DFT results

| Compound | Symmetry | Case | Theory | Remark | Result |
|---|---|---|---|---|---|
| hexagonal La₂O₃ | - | sulfur at the oxygen position (S_O), at the 1a Wyckoff position, nearest neighbours 6 La + 6 O, d_avg = 2.94 Å, Δμi = 0 for all exchanged species, referenced to the pure elements | r2SCAN with HSE06 band edges | not checked against measurements | defect formation energy with EF halfway between the VBM and CBM 2.21 eV; equilibrium charge state for a mid-gap Fermi level 0.00 e |
| Al₇BN₈ | No. 8 | oxygen at an interstitial site (Oᵢ), ordered alloy, elemental reference states for all atomic chemical potentials | HSE06 | a lower state may be missing; the guest may have taken a host atom's site; not checked against measurements | defect formation energy with EF halfway between the VBM and CBM -1.45 eV; equilibrium charge state for a mid-gap Fermi level 0.00 e; E_f(q = +2, EF = E_VBM) -4.20 eV; E_f(q = +1, EF = E_VBM) -3.22 eV; E_f(q = 0, EF = E_VBM) -1.45 eV |